DFT-r2SCAN predicts that CuNbTe2 (space group P21/m) has an avg. on-site spring constant k of Cu of 81 N/m, an avg. on-site spring constant k of Nb of 177 N/m and an avg. on-site spring constant k of Te of 140 N/m.

r2SCAN+rVV10 predicts that Ag2BeSiTe4 (space group I-4) has a vibrational free energy F_vib at T = 50 K of 30 meV atom⁻¹, a vibrational free energy F_vib at T = 100 K of 23 meV atom⁻¹, a vibrational free energy F_vib at T = 200 K of -2 meV atom⁻¹, a vibrational free energy F_vib at T = 298 K of -38 meV atom⁻¹, a vibrational free energy F_vib at T = 600 K of -190 meV atom⁻¹ and a vibrational free energy F_vib at T = 1000 K of -450 meV atom⁻¹.

PBEsol+U gives Pd2OF3 (space group Pm) a maximum polar LO phonon wavenumber of 622 1/cm.

DFT-r2SCAN gives SrCa2SbN (space group P4/mmm) (at 600 K) a κL along a in a single 100 nm grain of 1.9 W/m·K, a κL along b in a single 100 nm grain of 1.9 W/m·K and a κL ∥ c (within one 100 nm grain) of 1.5 W/m·K.